Simulation summary

gas-phase reaction MoO2(Me-amd)2 + NH3 → MoO2(NH2)(Me-amd) + HMe-amd, Me-amd: N,N'-dimethylacetamidinato / ωB97M-V//PBE0-D3(BJ) (remark: not checked against measurements) / ΔH_rxn at 298 K 42.5 kJ/mol / ΔGr at 298 K and 1 bar 30 kJ/mol / ΔGr at 500 K and 1 bar 19 kJ/mol / ΔGr at 700 K and 1 bar 7 kJ/mol
gas-phase protolysis CoCp(CO)2 + CH3OH → Co(CH3O)(CO)2 + CpH / PBE0-D3(BJ)//ωB97X-D3(BJ) (remark: the same calculation in ωB97M-V missed its lab check on transition metals' reaction enthalpies) / ΔrH(298 K) 139.2 kJ/mol
gas-phase reaction Ti(CH3)2Cp2 → Ti(CH2)Cp2 + CH4 / RPBE//PBE0-D3(BJ) (remark: not checked against measurements) / ΔrH(298 K) 41.4 kJ/mol
gas-phase reaction TiCp2Cl2 + HF → TiCpFCl2 + CpH / PBE0-D3(BJ) (remark: not checked against measurements) / ΔH_rxn at 298 K -43.8 kJ/mol / entropy of reaction at 298 K and 1 bar 54 J/(mol K)
gas-phase ligand-exchange reaction Al(CH3)2Cl + BH3 → AlH(CH3)Cl + BH2CH3 / ωB97M-V//ωB97X-D3(BJ) (remark: not checked against measurements) / ΔrH(298 K) -7.6 kJ/mol / Gibbs free energy change for the reaction at 100 °C and 1 bar -14.6 kJ/mol / Gibbs free energy change for the reaction at 200 °C and 1 bar -16.8 kJ/mol / Gibbs free energy change for the reaction at 300 °C and 1 bar -18.9 kJ/mol / Gibbs free energy change for the reaction at 400 °C and 1 bar -21.2 kJ/mol
gas-phase ligand-exchange reaction TiF4 + SiH2I2 → TiF3I + SiH2FI / CCSD(T)//ωB97X-D3(BJ) (remark: not checked against measurements) / ΔrH(298 K) -19.6 kJ/mol
the gas-phase protolysis AlCl3 + N2H4 → Al(NH2NH)Cl2 + HCl / PW6B95-D3(BJ)//ωB97X-D3(BJ) / ΔrH(298 K) 39.9 kJ/mol
the gas-phase abstraction IrF6 + H → IrF5 + HF / PBE0-D3(BJ)//ωB97X-D3(BJ) (remark: the same calculation in ωB97M-V missed its lab check on transition metals' reaction enthalpies; a ground state's spin is unsure; strong spin-orbit coupling is left out) / ΔrH(298 K) -221.4 kJ/mol
gas-phase reaction PH2(NHMe) → PH + MeNH2 / ωB97M-V//PBE0-D3(BJ) (remark: not checked against measurements) / ΔH_rxn at 298 K 218.6 kJ/mol / ΔGr at 298 K and 1 bar 176 kJ/mol / ΔGr at 500 K and 1 bar 147 kJ/mol / ΔGr at 700 K and 1 bar 118 kJ/mol
gas-phase reaction Zn(Me-amd)2 + H2O → Zn(OH)(Me-amd) + HMe-amd, Me-amd: N,N'-dimethylacetamidinato / CCSD(T)//PBE0-D3(BJ) (remark: not checked against measurements) / ΔH_rxn at 298 K 47.8 kJ/mol
gas-phase ligand-exchange reaction AlF3 + Al(CH3)2Cl → AlClF2 + Al(CH3)2F / PW6B95-D3(BJ)//ωB97X-D3(BJ) (remark: not checked against measurements) / ΔrH(298 K) -0.5 kJ/mol
gas-phase reaction Sc(OiPr)3 → Sc(OH)(OiPr)2 + propene / ωB97M(2)//PBE0-D3(BJ) (remark: not checked against measurements) / ΔH_rxn at 298 K 67.8 kJ/mol